Formula, System, Functional, Remark, Result
"Br-substituted, OH-terminated amorphous Al2O3 (rearranged, 1.8 OH nm⁻² replaced)", "reaction OH(surface) + HBr(g) → Br(surface) + H2O(g), cell area 1.11 nm²", r2SCAN+rVV10, "not checked against measurements; a rebuilt layer, which a real surface needn't reach; one patch of a glass that a learned potential made", "coverage-averaged reaction energy, 0 → this coverage -0.23 eV; mean energy change of the reaction on going from 0.9 nm⁻² to this coverage -0.08 eV"
"rearranged form of bare β-Si3N4(0001), after replacing 2 N by 3 O at 2.7 places per nm²", "reaction 2 N(surface) + 3/2 O2(g) → 3 O(surface) + N2(g), cell area 1.50 nm²", r2SCAN+rVV10, "not checked against measurements; a rebuilt layer, which a real surface needn't reach; its edge-sharing tetrahedra may be unusually reactive", "coverage-averaged reaction energy, 0 → this coverage -11.11 eV"
initially unpassivated copper (111) surface with fluorine adsorbed to an areal density of 9.1 atoms/nm², "reaction F(g) → F(surface), cell area 0.66 nm²", RPBE//r2SCAN+rVV10, r2SCAN+rVV10 missed its lab check, "coverage-averaged reaction energy, 0 → this coverage -3.32 eV"
HF-adsorbed fluorinated wurtzite ZnO(0001) (0.9 HF/nm² on a surface with 5.6 bridging F/nm²), "reaction HF(g) → HF(surface, split or whole), cell area 1.08 nm²", HSE06//r2SCAN+rVV10, "not checked against measurements; a rebuilt layer, which a real surface needn't reach; the polar slab has an unscreened field", "coverage-averaged reaction energy, 0 → this coverage -1.54 eV"